First-principles data

At the r2SCAN+rVV10 + harmonic transition-state theory on rescaled rev-vdW-DF2 geometries and vibrations level, inward diffusion of B at the ferromagnetic Co(0001) surface (2.1 B nm⁻², initial state: lowest-energy site ≤ 2.15 Å deep, final state: lowest-energy site 2.15–4.3 Å deep) (remark: not checked against measurements; a lower route may have been missed) shows a base-10 logarithm of the rate constant in s⁻¹ at 200 °C of -8.7, a base-10 logarithm of the rate constant in s⁻¹ at 300 °C of -4.9 and a base-10 logarithm of the rate constant in s⁻¹ at 400 °C of -2.3.

According to rev-vdW-DF2 + harmonic transition-state theory, migration of atomic nitrogen into the Al-terminated (001) face of θ-phase CuAl2 (from the most stable adsorbed state of N to its most stable absorbed state at depth ≤ 2.15 Å, at 1.4 atoms/nm²) (remark: not checked against measurements) has a base-10 logarithm of the rate constant in s⁻¹ at 200 °C of -2.5, a base-10 logarithm of the rate constant in s⁻¹ at 300 °C of 0.2 and a base-10 logarithm of the rate constant in s⁻¹ at 400 °C of 2.1.

According to r2SCAN+rVV10 + harmonic transition-state theory on rescaled rev-vdW-DF2 geometries and vibrations, upward diffusion of subsurface sulfur at the Ni/Si-terminated (111) facet of NiSi (axes b < a < c, 1.3 S atoms/nm², from its most stable site up to 2.15 Å deep to that on the surface) (remark: not checked against measurements; a whole plane shifted sideways, so it may depend on the slab's size; metastable, as a structure with a displaced host atom lies over 1 eV lower; rough, as the saddle is mainly a motion of other atoms; the saddle leads to a state with a displaced host atom; almost no barrier, so only a formal rate) has a base-10 logarithm of the rate constant in s⁻¹ at 200 °C of 13.0, a base-10 logarithm of the rate constant in s⁻¹ at 300 °C of 13.1 and a base-10 logarithm of the rate constant in s⁻¹ at 400 °C of 13.1.

According to transition-state theory on ωB97M(2)//PBE0-D3(BJ) with Lindemann falloff, the gas-phase reaction Zn(iPr-amd)(C2H5) → ZnH(iPr-amd) + C2H4 (iPr-amd: N,N'-diisopropylacetamidinate) (remark: the same calculation in ωB97M-V missed its lab check on main-group rates) has a log10 of the first-order rate constant in s⁻¹ at 300 °C under 100 Pa of N2 of -5.1.